First-principles data

Li2SO4·H2O (#4)
functional: DFT (r2SCAN)
formation energy: -1.75 eV per atom
observed: formation enthalpy = -414.2 kcal/mol for Li2SO4(H2O), or -1.7961 eV/atom (298 K)

Cu2HgSnTe2Se2 (#5)
functional: r2SCAN+rVV10
formation energy: -0.23 eV per atom

MgSiF6 (#148)
functional: DFT (r2SCAN)
formation energy: -3.61 eV per atom

Sc5Ge3 (#193)
functional: DFT (r2SCAN)
formation energy: -0.92 eV per atom